{"formula": "Al4 C2 S1 Se1", "sg": "I-4", "case": "temperature: 900", "xc": "Boltzmann equation in r2SCAN", "average lattice thermal conductivity at 900 K from the Boltzmann transport equation with r2SCAN [W/m·K]": 9.86, "minimum over directions of the lattice thermal conductivity κ_l at 900 K from r2SCAN Boltzmann transport [W/m·K]": 9.65, "κ_L,max/κ_L,min at 900 K (r2SCAN, BTE)": 1.07, "average frequency-normalised phonon linewidth at 900 K (Boltzmann transport, r2SCAN) [%]": 1.62, "fraction of the phonon thermal conductivity carried by interband tunneling at 900 K (r2SCAN BTE) [%]": 3.25}